Calculated properties

Calculations on Y6GaAs2Se3 (C2/m) with r²SCAN yield an intensity reflection coefficient at 450 nm of 29 %, an intensity reflection coefficient at 550 nm of 26 %, an intensity reflection coefficient at 633 nm of 29 % and an intensity reflection coefficient at 650 nm of 30 %.